Li<sub>2</sub>RaGeTe<sub>2</sub>Se<sub>2</sub> (Fmm2) by PBEsol => theoretical band gap 0.73 eV
PdAuSn (110) surface (I4mm), 15.0 Å film by PBEsol => work function 4.73 eV
ScCr2Te4 (C2/m), (110) surface, 11.3 Å film by HSE06 => work function 4.95 eV
AgAl (100) surface (P4/mmm), 7.1 Å film by HSE06 => work function 3.86 eV
CuC<sub>2</sub>NH<sub>2</sub>Br (P-1), 2D sheet, 1 layer by r2SCAN+D3(BJ) => ionization energy 4.56 eV
Ba<sub>6</sub>PdAg<sub>5</sub> (C2/m), Pd<sub>i</sub><sup>×</sup>, 36-atom cell by WC => density of states within about 0.4 eV of the Fermi level 0.709 states/eV per atom
Ti<sub>8</sub>Ta (I4/mmm) by MACE-MPA-0 (machine-learned potential) (remark: doubtful: it relaxed to a cell whose proportions differ from the given one's by over 8%) => lowest optical phonon at the zone centre (negative if imaginary) 68.27 cm⁻¹
ordered WSe<sub>0.5</sub>Te<sub>1.5</sub> (P-6m2), vanadium replacing W (site 1 of 3), 1 in 12 by r2SCAN => theoretical gap between filled and empty levels 0.000 eV